DFT results

intermediate in the aqueous oxidation of the Si-Ge bond of Si(OSiH3)(GeH3)2-GeH3 (a cluster model of SiGe under its native oxide) by HO2⁻, 3 further explicit waters, etchant at 1 mol/L, multistep oxidation; at this point: adduct | ωB97M-V/SMD//B3LYP-D4 | bond order (Wiberg) of the Si–Ge linkage to the departing fragment 0.91 | IAO charge on the central Si atom 0.69 e | IAO atomic charge on the departing Ge atom 0.19 e
amorphous InGaZnO_x (In/Ga/Zn molar ratio 2/2/1), Ga atom (bonded to 5 O; 2.50 Å from the defect) at interstitial H (charge +1; as a hydroxyl; nearest metals Ga at 2.3 Å, Ga at 2.5 Å, Ga at 2.6 Å, In at 2.7 Å and In at 3.5 Å) | HSE06 on r²SCAN geometries (remark: such values missed their lab check; a learned potential made the glass; includes a lasting rearrangement of the glass) | ⁷¹Ga quadrupolar coupling constant C_Q -22.7 MHz
β-silicon nitride, interstitial gold, net spin 0 μB at charge +1 and 1 μB at charge 0 | DD-r²SCAN (remark: such values missed their lab check) | vertical emission energy for radiative capture of an electron by the defect in charge state +1 2.07 eV | vertical absorption energy for exciting an electron from the defect at charge 0 to the conduction band 4.03 eV | Eem^vert (h⁺ capture, initial q = 0) 2.92 eV | vertical hole photoionization energy of the defect in charge state +1 4.88 eV
unsupported 4-cation-layer (011) slab cleaved from ferroelectric o-Hf0.5Zr0.5O2 (Pca21), polar axis c, Hf and Zr in alternate planes, with 1 × (OH⁻ added on the positive face and H⁺ added on the negative face) per 37 Å² cell | HSE06 on r²SCAN+rVV10 geometries (remark: not checked against measurements; sensitive to the arrangement of H; the k-mesh can miss a band edge) | electron affinity from the bulk CBM at the positive polar surface 2.38 eV | E_vac − E_CBM(bulk) at the negative polar face 1.11 eV